a-InGaZnO₄, Zn atom (bonded to 4 O; 2.98 Å from the defect) at an O vacancy (charge +2; the missing O was bonded to 2 Ga and 1 Zn; nearest metals Ga at 2.1 Å, Zn at 2.2 Å, Ga at 2.6 Å, Zn at 3.0 Å and In at 3.2 Å)
functional: r2SCAN
remark: such values missed their lab check; a learned potential made the glass; the sign means little, as η is near 1
quadrupole coupling C_Q of ⁶⁷Zn: -27.2 MHz
field-gradient asymmetry η: 0.99

a-In–Ga–Zn–O with cation ratio In:Ga:Zn = 1:2:1, Zn atom (bonded to 4 O at 1.89 to 2.01 Å), defect-free, quenched sample 2
functional: r2SCAN with semicore states
remark: such values missed their lab check; a learned potential made the glass
quadrupole coupling C_Q of ⁶⁷Zn: 29.4 MHz

In-Zn-O in the amorphous phase (In:Zn at. ratio 1:3), Zn atom (bonded to 5 O at 1.95 to 2.43 Å), defect-free, quenched sample 2
functional: r2SCAN with semicore states
remark: such values missed their lab check; a learned potential made the glass
quadrupole coupling C_Q of ⁶⁷Zn: 28.6 MHz

amorphous In-Ga-Zn oxide (In:Ga:Zn = 1:3:6), Zn atom (bonded to 4 O; 3.28 Å from the defect) at an O vacancy holding one H (charge -1; as H on metal; the missing O was bonded to 2 Ga and 2 Zn; nearest metals Ga at 1.3 Å, Zn at 1.8 Å, Zn at 2.0 Å, Zn at 3.1 Å and Ga at 3.6 Å)
functional: r2SCAN
remark: such values missed their lab check; a learned potential made the glass; metals trap two of the electrons, and in HSE06 such forms are almost never as stable as charge +1; includes a lasting rearrangement of the glass
quadrupole coupling C_Q of ⁶⁷Zn: 10.3 MHz
field-gradient asymmetry η: 0.38

amorphous In-Ga-Zn oxide (In:Ga:Zn = 2:3:1), Zn atom (bonded to 4 O at 1.93 to 2.05 Å), defect-free, quenched sample 2
functional: r2SCAN with semicore states
remark: such values missed their lab check; a learned potential made the glass
quadrupole coupling C_Q of ⁶⁷Zn: 23.2 MHz

a-In–Ga–Zn–O with cation ratio In:Ga:Zn = 1:1:2, Zn atom (bonded to 4 O at 1.95 to 2.03 Å), defect-free, quenched sample 5
functional: LAK on r2SCAN geometries
remark: such values missed their lab check; a learned potential made the glass; the sign means little, as η is near 1
quadrupole coupling C_Q of ⁶⁷Zn: 8.4 MHz

a-In–Ga–Zn–O with cation ratio In:Ga:Zn = 4:2:3, Zn atom (bonded to 4 O; 3.49 Å from the defect) at an O vacancy holding one H (charge -1; as H on metal; the missing O was bonded to 3 In; nearest metals In at 1.4 Å, In at 2.1 Å, In at 2.3 Å, Zn at 2.9 Å and Zn at 3.3 Å)
functional: HSE06 on r2SCAN geometries
remark: such values missed their lab check; a learned potential made the glass; it may ionize in a larger cell; metals trap two of the electrons, and in HSE06 such forms are almost never as stable as charge +1
quadrupole coupling C_Q of ⁶⁷Zn: -31.3 MHz

amorphous In-Zn oxide (In:Zn = 1:5), Zn atom (with a share of the trapped electrons; neighbours O at 1.90 and 2.08 Å; nearest metal Zn at 2.73 Å; 2.59 Å from the defect) at an O vacancy holding one H (charge -1; as H on metal; the missing O was bonded to 4 Zn; nearest metals Zn at 1.8 Å, Zn at 1.9 Å, Zn at 2.4 Å, Zn at 2.6 Å and Zn at 3.2 Å)
functional: LAK on r2SCAN geometries
remark: such values missed their lab check; a learned potential made the glass; it may ionize in a larger cell; metals trap two of the electrons, and in HSE06 such forms are almost never as stable as charge +1; the sign means little, as η is near 1
quadrupole coupling C_Q of ⁶⁷Zn: 37.2 MHz
field-gradient asymmetry η: 0.87

a-In–Ga–Zn–O with cation ratio In:Ga:Zn = 1:1:4, Zn atom (bonded to 5 O; 2.46 Å from the defect) at interstitial H (charge -1; as H on metal; nearest metals Ga at 1.6 Å, In at 2.2 Å, Zn at 2.5 Å, In at 3.4 Å and Ga at 3.5 Å)
functional: r2SCAN
remark: such values missed their lab check; a learned potential made the glass; usually not the lowest form at this charge; includes a lasting rearrangement of the glass
quadrupole coupling C_Q of ⁶⁷Zn: -14.8 MHz
field-gradient asymmetry η: 0.69

a-In–Ga–Zn–O with cation ratio In:Ga:Zn = 2:1:2, Zn atom (neighbours O at 1.91, 1.92, 1.95 and 1.98 Å; nearest metal Zn at 2.81 Å; 2.4 Å from the defect) at interstitial H (charge +1; as a hydroxyl; nearest metals Zn at 2.4 Å, In at 2.5 Å, Ga at 2.5 Å, Ga at 2.5 Å and Zn at 2.6 Å)
functional: r2SCAN
remark: such values missed their lab check; a learned potential made the glass
quadrupole coupling C_Q of ⁶⁷Zn: 16.9 MHz
field-gradient asymmetry η: 0.87

a-In–Ga–Zn–O with cation ratio In:Ga:Zn = 3:1:2, Zn atom (bonded to 4 O; 2.48 Å from the defect) at interstitial H (charge -1; as a hydroxyl; nearest metals Zn at 2.3 Å, Zn at 2.5 Å, In at 2.6 Å, In at 2.6 Å and In at 2.9 Å)
functional: LAK on r2SCAN geometries
remark: such values missed their lab check; a learned potential made the glass; it may ionize in a larger cell; metals trap two of the electrons, and in HSE06 such forms are almost never as stable as charge +1
quadrupole coupling C_Q of ⁶⁷Zn: -18.8 MHz

a-In–Ga–Zn–O with cation ratio In:Ga:Zn = 5:1:3, Zn atom (bonded to 4 O; 3.31 Å from the defect) at an O vacancy holding one H (charge -1; as H on metal; the missing O was bonded to 2 In, 1 Ga and 1 Zn; nearest metals Ga at 2.0 Å, In at 2.2 Å, In at 2.2 Å, Zn at 2.3 Å and In at 3.4 Å)
functional: HSE06 on r2SCAN geometries
remark: such values missed their lab check; a learned potential made the glass; it may ionize in a larger cell; metals trap two of the electrons, and in HSE06 such forms are almost never as stable as charge +1; the sign means little, as η is near 1
quadrupole coupling C_Q of ⁶⁷Zn: -16.7 MHz

amorphous Ga-Zn oxide (Ga:Zn = 1:1), Zn atom (bonded to 4 O; 3.24 Å from the defect) at an O vacancy holding one H (charge -1; as H on metal; the missing O was bonded to 1 Ga and 3 Zn; nearest metals Ga at 1.5 Å, Zn at 1.7 Å, Zn at 1.8 Å, Zn at 2.0 Å and Ga at 3.3 Å)
functional: LAK on r2SCAN geometries
remark: such values missed their lab check; a learned potential made the glass; metals trap two of the electrons, and in HSE06 such forms are almost never as stable as charge +1
quadrupole coupling C_Q of ⁶⁷Zn: -31.7 MHz

a-In–Ga–Zn–O with cation ratio In:Ga:Zn = 2:1:1, Zn atom (bonded to 4 O; 2.55 Å from the defect) at interstitial H (charge +1; as a hydroxyl; nearest metals Zn at 2.5 Å, In at 2.7 Å, In at 2.8 Å, In at 3.2 Å and In at 3.2 Å)
functional: LAK on r2SCAN geometries
remark: such values missed their lab check; a learned potential made the glass
quadrupole coupling C_Q of ⁶⁷Zn: 20.8 MHz

a-In–Ga–Zn–O with cation ratio In:Ga:Zn = 5:1:6, Zn atom (bonded to 5 O; to 4 O without the defect; 2.33 Å from the defect) at interstitial H (charge -1; as a hydroxyl; nearest metals Zn at 2.3 Å, Zn at 2.3 Å, Zn at 2.5 Å, In at 2.6 Å and Ga at 2.7 Å)
functional: LAK on r2SCAN geometries
remark: such values missed their lab check; a learned potential made the glass; it may ionize in a larger cell; metals trap two of the electrons, and in HSE06 such forms are almost never as stable as charge +1; includes a lasting rearrangement of the glass
quadrupole coupling C_Q of ⁶⁷Zn: 16.7 MHz

amorphous In-Zn oxide (In:Zn = 1:1), Zn atom (bonded to 5 O at 1.93 to 2.41 Å), defect-free, quenched sample 1
functional: LAK on r2SCAN geometries
remark: such values missed their lab check; a learned potential made the glass
quadrupole coupling C_Q of ⁶⁷Zn: 22.2 MHz

Ga-Zn-O in the amorphous phase (Ga:Zn at. ratio 2:1), Zn atom (bonded to 4 O; 3.94 Å from the defect) at an O vacancy (charge 0; the missing O was bonded to 2 Ga and 2 Zn; nearest metals Ga at 1.4 Å, Ga at 1.6 Å, Zn at 2.1 Å, Zn at 2.6 Å and Ga at 3.4 Å)
functional: r2SCAN
remark: such values missed their lab check; a learned potential made the glass
quadrupole coupling C_Q of ⁶⁷Zn: 8.7 MHz
field-gradient asymmetry η: 0.63